Calculated properties

Formula & Space group & Theory & Volume [Å3/atom] \\
\hline
CoRh$_3$O$_6$ & C2, monoclinic & r2SCAN+U & 10 \\
Ir2VO7 & Pna21 & r2SCAN+rVV10 & 10 \\